| Formula | Symmetry | Case | measured | Functional | Theoretical band gap [eV] |
|---|---|---|---|---|---|
| δ′-NbN | P63/mmc | +3% uniaxial strain along [11-20] | unstrained NbN (phase not stated): band gap = 0 eV (a metal, no gap) | r2SCAN | 0.0 |
| WSe2 | Pa-3 | at 8 GPa | WSe2 (2H) at ambient pressure: band gap = 1.2 eV (indirect, bulk, approximate) | LDA | 0.0 |
| orthorhombic BaO3Si | - | -2.4% biaxial strain in the (001) plane | - | HSE06 | 6.5 |
| ZrVMo2N4 | P2/m | P2/m order with 67% unlike pairs | - | N12 | 0.0 |
| orthorhombic ordered Cd0.2Zn0.8S0.4Se0.6 | Imm2, no. 44 | - | - | DD-RSH-CAM | 2.9 |
| rhombohedral I6In2LaNa | R3, no. 146 | -4.5% uniaxial strain along [0001] | - | HSE06 | 3.5 |
| rhombohedral Mo2Ti2V | R-3m, no. 166 | - | - | HSE12s | 0.0 |
| UCd | P4/mmm | - | - | LDA | 0.0 |